According to SevenNet-0 (machine-learned potential), Sr2TiPbO6 (P4/mmm, #123) has a lowest Γ-point phonon frequency excluding acoustic modes (imaginary reported as negative) of -250.5 cm⁻¹.

According to DFT (PBEsol), Ca3MnO4 (Pm-3m, #221) has an E_f of -2.59 eV per atom.